Calculated properties

Formula  Space group  Case  Method  Remark  Substitution energy [eV]
LaRu₂Al₂B  P4/mmm, No. 123  Pt on the Ru site, 1/8 substitution  r2SCAN  doubtful: it includes the strain energy of another functional's geometry  -0.30
Pd₆ZnPb  P4/mmm, No. 123  Ag on the Pb site, 1/4 substitution  LDA  doubtful: it includes the strain energy of another functional's geometry  1.06
SnPtSe₄  P3̄m1, No. 164  Cl on the Se site (next to 3 Sn), 1/16 substitution  MACE-MPA-0 (machine-learned potential)  doubtful: it includes the strain energy of another functional's geometry  -0.89
ordered AlAs₀.₅Sb₀.₅  P4̄m2, No. 115  P on the Sb site, 1/8 substitution  PBEsol  -  -0.92
SnGeSi  P3m1  Bi substituting for Ge (next to 3 Ge and 1 Sn), 1 in 8  PBEsol  -  0.73
PtIn₂  Fm3̄m, No. 225  Sn on the In site, 1/16 substitution  r2SCAN  -  0.11
LiHg₃  P6₃/mmc, No. 194  Cu on the Li site, (0001)-oriented, in-plane biaxial strain of +1.2%, 1 of 6 sites doped  PBEsol  -  1.66
β-silicon nitride  P6₃/m, No. 176  S on the N site (site 2 of 2), 1/16 substitution  SevenNet-l3i5+D3(BJ) (machine-learned potential)  -  3.52
1T-PtSe2  P-3m1  In substituting for Pt, 1 in 9  rev-vdW-DF2  -  0.40
W₃ZrS₈  P6̄m2, No. 187  Bi on the S site (site 1 of 4), 1/24 substitution  PBE+D3(BJ)  -  2.88
gallium antimonide  -  P on the Sb site, 1/16 substitution  PBEsol  doubtful  -0.25
Ca3VCAs2  P-6m2  Lu substituting for V, 1 in 4  PBE  doubtful: it includes the strain energy of another functional's geometry  -1.76
Si₂GeN₄  P2₁/m, No. 11  C on the N site (site 4 of 4), 1/16 substitution  MACE-MPA-0 (machine-learned potential)  -  2.69
Hf2TiNb3N6  P3m1  Se substituting for N (site 1 of 6), 1 in 24  PBE  -  5.35
NiSe2  Pa-3  P substituting for Se, 1 in 16  PBEsol  -  -0.02
CuAu-I ordered In₀.₅Ga₀.₅As  -  Zn on the Ga site, 1/8 substitution  PET-OMAD-S (machine-learned potential)  -  0.42
Cd₅ZnS₅Se  P2, No. 3  As on the S site (site 2 of 3), 1/10 substitution  PBE+D3(BJ)  doubtful: it includes the strain energy of another functional's geometry  2.32
ordered Mg₀.₂₅Zn₀.₅Hg₀.₂₅Se  Pmm2, No. 25  Cl on the Se site (next to 2 Hg and 2 Zn), 1/16 substitution  PET-OMat-S (machine-learned potential)  -  -0.33
BAlP₂  P3m1, No. 156  Zn on the Al site, 1/9 substitution  MACE-MPA-0+D3(BJ) (machine-learned potential)  -  0.70
germanium nitride  P31c, No. 159  C on the N site (site 3 of 4), 1/16 substitution  PBE  doubtful: it includes the strain energy of another functional's geometry  2.54
Y₂CuGa₈  Cmmm, No. 65  Al on the Ga site (site 2 of 3), 1/24 substitution  PBE  -  0.21
ordered InP₀.₂As₀.₈  Cm, No. 8  Se on the As site (site 1 of 4), 1/12 substitution  MACE-MPA-0 (machine-learned potential)  -  -0.20
Sn3Ge4SeTe6  Cm  Ga substituting for Ge (site 1 of 4), 1 in 12  r2SCAN  doubtful  -0.19
ordered ZnTe₀.₂₅S₀.₇₅  P4̄3m, No. 215  Sb on the Te site, 1/4 substitution  PET-OMat-S (machine-learned potential)  -  1.72